Simulation summary

Si2N2O (space group Cmc2_1), nitrogen on the oxygen site, charge +1, Cs symmetry by RPBE at r2SCAN's lattice → mean distance from N to 2 Si neighbours (for the defect's N) 1.712 Å